Crystal	Symmetry	Case	Functional	Remark	Density of electronic states g(E) within roughly 0.4 eV on either side of the Fermi level [states/eV per atom]
tetragonal intermetallic Y3TiGa12	P4/mmm	neutral Ga interstitial (Ga(i)), 32 atoms/cell	DFT (r2SCAN)	-	0.378
Y7Ga3N2	P2/m	Al substituting for Ga (16-fold site), 1 in 6	DFT (r2SCAN)	-	0.398
trigonal Hf2ZrC2N	P3m1	C-site B (B(C)) (next to 6 Hf), 25% B doping	DFT (r2SCAN)	-	0.220
tetragonal strontium rhodium aluminum silicide (SrRhAl4Si2)	P4/mmm	-	mBEEF	-	0.216
tetragonal niobium germanide (Nb2Ge)	I4/mcm	-	MS-B86bl	-	0.700
TiPd9Al2	P4/mmm	Ag substituting for Pd (site 3 of 4), 1 in 36	hybrid DFT (HSE06)	-	0.389
tetragonal intermetallic Ba2AgZn7	P-4m2	Zn-site Cd (Cd(Zn)) (site 3 of 5), on 1 of 28 sublattice sites	vdW-DF2	-	0.625
D03 Cu3Al	-	-	DFT-LDA	-	0.259
hexagonal intermetallic Ba4PdCuZn2	P-6m2	Pd-site Au (Au(Pd)), on 1 of 4 sublattice sites	vdW-DF2	-	0.915
triclinic Sc6SbAs3S2	P-1	neutral interstitial N (N(i)), 36 atoms/cell	hybrid DFT (HSE06)	-	0.244
VCrB2	Amm2	-	DFT (r2SCAN)	-	0.498
orthorhombic intermetallic Ta3W3Mo2	Amm2	-	SOGGA	-	0.591
monoclinic intermetallic Ti5PtZn2	C2/m	-	TM	-	1.185
monoclinic Ga4Al4N5As3	Cm	neutral missing Al atom (v(Al)) (next to 4 N), 32 atoms/cell	TM	doubtful: a label or description may not fit the structure that was computed	0.115
monoclinic cobalt platinum germanide (CoPtGe2)	P21/m	Co-site Ru (Ru(Co)), on 1 of 8 sublattice sites	hybrid DFT (HSE06)	-	0.149
trigonal intermetallic Ca2Au3Zn6	P31m	neutral antisite Ca on the Zn sublattice (Ca(Zn)) (8-fold site), 33 atoms/cell	DFT (PBEsol)	-	0.398
triclinic Hf4SSe4Te3	P1	neutral missing Hf atom (v(Hf)) (next to 2 S and 4 Se), 24 atoms/cell	r2SCAN+D3(BJ)	doubtful: the cell, or its vacuum, may be too small for this result	0.346
tetragonal intermetallic Zr2TaRh	P4/mmm	Ta-site Hf (Hf(Ta)), on 1 of 8 sublattice sites	r2SCAN+SOC	-	0.835
La3CSb	Pm-3m	-	SCAN+rVV10	-	0.670
monoclinic intermetallic Ag2Al	Cm	neutral missing Ag atom (v(Ag)) (site 3 of 4), 36 atoms/cell	HISS	-	0.235
rhombohedral strontium yttrium selenide (SrY4Se5)	R-3m	neutral missing Se atom (v(Se)) (site 1 of 3), 30 atoms/cell	hybrid DFT (HSE06)	-	0.382
tetragonal intermetallic CaHf2Ir2	I4/mmm	-	BEEF-vdW	-	0.605
hexagonal intermetallic SrAg4Zn	P-6m2	Ag-site Pd (Pd(Ag)) (8-fold site), on 1 of 24 sublattice sites	r2SCAN+rVV10	-	0.388
hexagonal zirconium cobalt boride (ZrCo3B2)	P6/mmm	-	WC	-	0.547